Crystal & Symmetry & Functional & Interband contribution to ε$_2$ at 0.5 eV & Interband contribution to ε$_2$ at 0.75 eV & Interband contribution to ε$_2$ at 1 eV & Interband contribution to ε$_2$ at 1.25 eV & Interband contribution to ε$_2$ at 1.5 eV & Interband contribution to ε$_2$ at 2 eV \\
\hline
intermetallic La$_2$Ag$_2$Al$_3$ & C2/m, monoclinic & r²SCAN & 67 & 46 & 39 & 33 & 26 & 19 \\